Calculated properties

PBEsol predicts that a film with its surfaces parallel to the (101) planes of WRh3Al2 (~11 Å thick ({301} of the parent tetragonal lattice), outermost Al replaced by Co) has a net spin moment of 0.21 μ_B/atom. r²SCAN predicts that CuAgMnSiS4 [No. 82] has a net spin moment of 0.62 μ_B/atom.